According to PBEsol+SOC, Zr2HfCo2S8 (C2/m, no. 12) (on the lattice of Mn2HfZr2S8) has a DOS near E_F (about ±0.4 eV) of 0.616 states/eV per atom, a largest local magnetic moment (spin contribution) of 1.085 μ_B and a maximum magnitude of the site-projected orbital moment of 0.157 μ_B. At the HSE06+D3(BJ) level, Sn3ZrS5Te3 (P3m1, no. 156) shows a DOS near E_F (about ±0.4 eV) of 0.150 states/eV per atom.